Calculated properties

When the band of the Si-O stretch of O bonded to Hf and Si (mixed with the Hf-O stretch of O bonded to Hf and Si; one mode per cell) at the reacting site before the step O-HfI3* + H → O-HfI2* + HI (earlier: HfI4 binds at O-H and loses I as HI) on (101) surface of α-cristobalite SiO2 with 4.9 Q³ silanols/nm² (simulation cell of 1.6 nm²) is calculated with GGA-PBEsol (remark: such values missed their lab check in r2SCAN+rVV10), the wave number (harmonic) is 996 cm⁻¹.